Calculated properties

PET-OMat-S (machine-learned potential) run on monoclinic TaNb2CO2 (space group Cm), under uniaxial strain of +1.5% in the [010] direction finished: energy relative to the unstrained structure = 2.511 meV atom⁻¹, uniaxial stress (tension positive) = 4.600 GPa
PET-OMat-S (machine-learned potential) run on NaZnSb (space group P4/nmm) finished: formation enthalpy = -0.30 eV atom⁻¹
rSCAN run on rhombohedral BeGeAs2 (space group R3m) finished: density of states N(E) averaged over approximately EF ± 0.2 eV = 0.025 states/eV per atom
GW (G0W0 from PBE) run on rock-salt NaBr finished: computed Eg^dir = 6.661 eV [experiment: band gap 7.5 eV (NaCl structure, approximate value)]
r2SCAN+D3(BJ)-ATM run on rhombohedral ZnCl2 (space group R-3m) (remark: doubtful) finished: direction-averaged hole mass mh (harmonic mean) = 1.725 m_0
mBJ run on rhombohedral Sn3SiO8 (space group R-3), (0001) in-plane biaxial strain of +0.8% finished: average electron effective mass = 0.24 m_0
r2SCAN run on hcp La, (0001) in-plane biaxial strain of -1.6% (remark: doubtful) finished: energy relative to the unstrained structure = 2.876 meV atom⁻¹
PBEsol run on trigonal TaNbSi2C4 (space group P3m1), ordering with P3m1 symmetry, 30% of pairs unlike finished: density of states N(E) averaged over approximately EF ± 0.4 eV = 0.346 states/eV per atom, relative energy taking the P3m1 atomic ordering with 40% unlike-species pairs as zero = -47.38 meV atom⁻¹
LDA run on orthorhombic Ba2PbP2 (space group Cmc2_1) finished: formation enthalpy = -0.87 eV atom⁻¹
PBEsol run on orthorhombic La2AuGe3Si3 (space group Amm2), under 1 GPa pressure finished: volume per atom = 20.8 Å^3/atom
r2SCAN run on hexagonal WReTe4 (space group P-6m2), under 3 GPa pressure finished: density of states N(E) averaged over approximately EF ± 0.2 eV = 0.503 states/eV per atom
MACE-MPA-0 (machine-learned potential) run on monoclinic In2Al4P3As3 (space group Cm) finished: volume per atom = 23.8 Å^3/atom
optB88-vdW run on Mn2Fe2Co (space group Cm), +2.4% biaxial strain in the (001) plane (remark: doubtful) finished: density of states N(E) averaged over approximately EF ± 0.2 eV = 1.519 states/eV per atom, spin polarization around the Fermi energy = -9.77 %, largest local magnetic moment (spin contribution) = 1.286 μ_B
vdW-DF-cx run on TiO2-II (space group Pbcn), +3% biaxial strain in the (010) plane, other dimensions held (remark: doubtful) finished: average electron effective mass = 1.92 m_0 [experiment: unstrained TiO2 (anatase, I41/amd): electron mass 1 m_e (single crystal)]
PBEsol run on tetragonal MnCoGa2 (space group P4/mmm) finished: theoretical density = 8.691 g cm⁻³, avg. NN distance rNN = 2.487 Å, a-axis length = 2.759 Å, c-axis length = 6.358 Å, average Co-site bond length (8 nearest neighbors) = 2.457 Å
PET-OMat-S (machine-learned potential) run on orthorhombic TiTaSiGe (space group Pmmm), (001) in-plane biaxial strain of +2% finished: energy relative to the unstrained structure = 4.487 meV atom⁻¹, direction-averaged in-plane stress σip (positive for tension) = 2.270 GPa
SevenNet-l3i5+D3(BJ) (machine-learned potential) run on ZrTiI8 (space group C2) finished: volume per atom = 37.5 Å^3/atom
HSE06@PBE run on CaZnO2 (space group P-6m2) finished: computed Eg^dir = 2.704 eV
PBE run on monoclinic AuCuSnBi (space group P2/m), under uniaxial strain of +1.6% in the [010] direction finished: longest Au–X distance (X = first-shell neighbor) = 2.970 Å
PBE+D3(BJ) run on CdSnO2 (space group P4/nmm) finished: volume per atom = 16.2 Å^3/atom
PW91 run on tetragonal Tl12NFBr8 (space group P4/m) finished: direction-averaged hole mass mh (harmonic mean) = 0.450 m_0
PBEsol run on Hf4Se3S5, 2D form, -1.2% equibiaxial in-plane strain finished: electron affinity χ = 5.29 eV
PBEsol run on trigonal LuScMn2O6 (space group P-3m1) finished: density of states N(E) averaged over approximately EF ± 0.2 eV = 0.134 states/eV per atom, largest local magnetic moment (spin contribution) = 3.500 μ_B
r2SCAN run on CoNiSi2 (space group P21), on the lattice of RuNiSi2 finished: density of states N(E) averaged over approximately EF ± 0.2 eV = 0.441 states/eV per atom
PBE run on trigonal WMo3N4 (space group P3m1), ordering with P3m1 symmetry, 12% of pairs unlike (remark: doubtful: it includes the strain energy of another functional's geometry) finished: formation enthalpy = -0.39 eV atom⁻¹
PBE+D3 run on monoclinic AuNaTe4 (space group P2/c) (remark: doubtful: it includes the strain energy of another functional's geometry) finished: formation enthalpy = -0.20 eV atom⁻¹
GFN1-xTB (tight binding) run on monoclinic SnSi3CGe3 (space group Cm), under uniaxial strain of +1.2% in the [001] direction finished: energy relative to the unstrained structure = 0.926 meV atom⁻¹, uniaxial stress (tension positive) = 1.175 GPa
PBEsol run on anti-Ruddlesden–Popper Ca4As2O, +2% strain along [001], no Poisson relaxation finished: direction-averaged hole mass mh (harmonic mean) = 0.301 m_0, energy relative to the unstrained structure = 2.881 meV atom⁻¹, uniaxial stress (tension positive) = 2.150 GPa
PBE+D4 run on tetragonal Cs2LiGaI6 (space group P4/mmm) finished: density of states N(E) averaged over approximately EF ± 0.2 eV = 0.252 states/eV per atom
PBE+D3(BJ) run on VWP2Cl2 (space group P-6m2) (remark: doubtful: the k-mesh, or the interpolation on it, may be too coarse) finished: density of states N(E) averaged over approximately EF ± 0.2 eV = 0.699 states/eV per atom
PBEsol run on rhombohedral CdAl (space group R-3m) (remark: doubtful) finished: avg. Fermi velocity vF = 14.59 10⁵ m/s
RPBE run on tetragonal Sr2TiMnO6 (space group P4/mmm) (remark: not the ground state) finished: computed E_gap = 0.00 eV